Calculated properties

Q: What does r²SCAN ΔSCF on r²SCAN+rVV10 geometries give for a surface O atom (bonded to H and 2 Al, and to Hf of the adsorbate; donating an H bond to O; 1.3 Å below the adsorbate-free surface's top heavy atom) beside intact adsorbed Hf(OiPr)4 on amorphous Al2O3 with 7.2 OH per nm² (coverage 0.45 per nm²) (remark: its lab check passed, but had no case like this; one small patch, and a learned potential made the glass; the surface is metastable, as it has a lower form)?
A: The BE(O 1s) relative to E_vac of the surface prior to adsorption (single-line experimental calibration) is 537.12 eV, the E_B(O 1s) − E_B(substrate O 1s) is 1.09 eV, the initial-state O 1s chemical shift referenced to the substrate signal is 0.79 eV and the final-state contribution to the O 1s core-level shift relative to the substrate peak is 0.30 eV.

Q: What does r²SCAN give for wurtzite ZnO doped with Al (4.17% of cation sites), charge-compensated by cation vacancies (2.08% of cation sites) (stress-free, one quasi-random Zn45Al2O48 cell, uniform polarization reversal through the layered hexagonal structure)?
A: The ½ΔP on switching, c-axis component is 84.9 μC/cm².

Q: What does optB88-vdW//rev-vdW-DF2 give for *CH3O → *CH3 + *O on NiAl(100) (Al-terminated) (remark: not checked against measurements)?
A: The reaction energy for separately adsorbed reactants and products is -1.35 eV.

Q: What does HSE06 on r²SCAN+rVV10 geometries give for a missing O atom at the (010) 180° domain wall of ferroelectric orthorhombic HfO2 (space group Pca2₁) (with the tetragonal pattern reversed and the polar layers in register, which is locally Pbca, at -2% biaxial strain across the polar axis, charge +2, defect at (0.25, 0.75, 0.25) of the non-polar parent's cell, 3-fold O site, one defect per 52 Å² of wall, wall moving with oxygen crossing the cation plane) (remark: not checked against measurements)?
A: The domain-wall propagation barrier in the absence of the defect, at equal wall area is 0.831 eV.